Simulation summary

## bare wurtzite ZnO(10-10), ordered monolayer of the phosphonic acid C8H19O3P (R-PO(OH)2 → RPO3H* + H*, R = octyl, H* on a surface anion)
rev-vdW-DF2 results
remark: this kind of calculation missed its lab check; at one density or more, a proton has passed between the heads, so the equation gives their average form; at one density or more, protons moved, so the layer isn't quite the equation's product
surface coverage that minimizes the energy per molecule (out of 2.39, 2.98 and 3.98): 2.98 molecules/nm²

## clean tantalum (110) surface, ordered monolayer of the phosphonic acid C10H6F17O3P (R-PO(OH)2 → RPO3H* + ½ H2, R = 1H,1H,2H,2H-perfluorodecyl)
optB88-vdW on rev-vdW-DF2 geometries results
remark: this kind of calculation missed its lab check
surface coverage that minimizes the energy per molecule (out of 2.61, 3.26 and 3.72): 2.61 molecules/nm²

## clean α-Al2O3(0001) surface, ordered monolayer of the sulfonic acid C10H5F17O3S (R-SO3H → RSO3* + H*, R = 1H,1H,2H,2H-perfluorodecyl, H* on a surface anion)
BEEF-vdW on rev-vdW-DF2 geometries results
remark: this kind of calculation missed its lab check; at one density or more, a surface atom has sunk, which raises the work function, and another form may be as low
surface coverage that minimizes the energy per molecule (out of 2.04, 2.56 and 3.41): 2.04 molecules/nm²

## bare m-HfO2(-111) surface, ordered monolayer of the thiol C7H8S (R-SH → RS* + H*, R = benzyl, H* on a surface anion)
BEEF-vdW on rev-vdW-DF2 geometries results
remark: this kind of calculation missed its lab check; at one density or more, protons moved, so the layer isn't quite the equation's product
preferred areal density based on per-molecule energy (2.29 versus 4.58): 2.29 molecules/nm²

## clean TiN(100) surface, ordered monolayer of the carboxylic acid C5H10O2 (R-COOH → RCOO* + ½ H2, R = butyl)
optB88-vdW on rev-vdW-DF2 geometries results
remark: this kind of calculation missed its lab check
surface coverage that minimizes the energy per molecule (out of 3.2, 3.74 and 4.48): 4.48 molecules/nm²

## hydroxylated α-quartz SiO2(0001) (9.7 geminal silanols/nm²), ordered monolayer of the silanetriol C12H12O3Si (O-H* + R-Si(OH)3 → O-Si(OH)2R* + H2O, R = biphenyl-4-yl)
optB88-vdW on rev-vdW-DF2 geometries results
remark: this kind of calculation missed its lab check; the silanes aren't cross-linked; at one density or more, includes a rearrangement of the surface
preferred areal density based on per-molecule energy (3.25 versus 4.87): 3.25 molecules/nm²

## clean TiO2 anatase (101), ordered monolayer of the carboxylic acid C7H6O2 (R-COOH → RCOO* + H*, R = phenyl, H* on a surface anion)
r2SCAN+rVV10 on rev-vdW-DF2 geometries results
remark: this kind of calculation missed its lab check; at one density or more, protons moved, so the layer isn't quite the equation's product
surface coverage that minimizes the energy per molecule (out of 2.58, 3.45 and 5.17): 3.45 molecules/nm²

## bare Cu(100), ordered monolayer of the carboxylic acid C13H26O2 (R-COOH → RCOO* + ½ H2, R = dodecyl)
rev-vdW-DF2 results
remark: this kind of calculation missed its lab check
surface coverage that minimizes the energy per molecule (out of 3.94, 4.51 and 5.26): 4.51 molecules/nm²

## bare m-WO3(001) surface, ordered monolayer of the carboxylic acid C12H24O3 (R-COOH → RCOO* + H*, R = 11-hydroxyundecyl, H* on a surface anion)
r2SCAN+rVV10 on rev-vdW-DF2 geometries results
remark: this kind of calculation missed its lab check; at one density or more, protons moved, so the layer isn't quite the equation's product
preferred areal density based on per-molecule energy (1.84 versus 3.69): 3.69 molecules/nm²

## clean ruthenium (0001) surface, ordered monolayer of the phosphonic acid C8H19O3P (R-PO(OH)2 → RPO3H* + ½ H2, R = octyl)
BEEF-vdW on rev-vdW-DF2 geometries results
remark: this kind of calculation missed its lab check
surface coverage that minimizes the energy per molecule (out of 3.17, 3.97 and 4.54): 3.17 molecules/nm²

## bare Co(0001), ordered monolayer of the thiol C12H23F3S (R-SH → RS* + ½ H2, R = 12,12,12-trifluorododecyl)
rev-vdW-DF2 results
remark: this kind of calculation missed its lab check
surface coverage that minimizes the energy per molecule (out of 3.17, 3.81 and 4.76): 3.17 molecules/nm²

## clean tungsten (110) surface, ordered monolayer of the sulfonic acid C10H5F17O3S (R-SO3H → RSO3* + ½ H2, R = 1H,1H,2H,2H-perfluorodecyl)
optB88-vdW on rev-vdW-DF2 geometries results
remark: this kind of calculation missed its lab check
surface coverage that minimizes the energy per molecule (out of 2.36, 2.83 and 3.54): 3.54 molecules/nm²